{"compound": "[Ag(C2H4NO2)(OH)]⁻(aq)", "system": "linear, singlet, ligand bound by 1 amine N; ligand, in any protonation state: glycinate", "method": "B3LYP-D4/C-PCM with no outer waters", "O–H bond length for the most positively charged H [Å]": 0.968, "ZPVE [kJ/mol]": 213.0, "co-ordination number of the silver centre": 2}
{"compound": "[WO2(C2H3O2)2(OH)(H2O)]⁻(aq)", "system": "distorted octahedral, singlet, ligand bound by 2 carboxyl O; ligand, in any protonation state: acetate", "method": "B3LYP-D4/C-PCM with no outer waters", "O–H bond length for the most positively charged H [Å]": 0.971, "ZPVE [kJ/mol]": 381.2, "co-ordination number of the tungsten centre": 6}
{"compound": "[PdBr(H2O)3]⁺(aq)", "system": "square planar, S = 0", "method": "B3LYP-D4/C-PCM with no outer waters", "O–H bond length for the most positively charged H [Å]": 0.976, "ZPVE [kJ/mol]": 202.6, "co-ordination number of the palladium centre": 4}
{"compound": "[Au(C2H4NO2)(OH)(H2O)]⁺(aq)", "system": "square planar, singlet, ligand bound by 1 amine N and 1 carboxyl O; ligand, in any protonation state: glycinate", "method": "B3LYP-D4/C-PCM with no outer waters", "O–H bond length for the most positively charged H [Å]": 0.977, "ZPVE [kJ/mol]": 291.0, "co-ordination number of the gold centre": 4}
{"compound": "Ru(C3H4N2)3(H2O)3³⁺ (aq)", "system": "octahedral, doublet, ligand bound by 3 ring N, protonated at ring N ×3; ligand, in any protonation state: imidazole", "method": "B3LYP-D4/C-PCM with no outer waters", "O–H bond length for the most positively charged H [Å]": 0.973, "ZPVE [kJ/mol]": 789.6, "co-ordination number of the ruthenium centre": 6}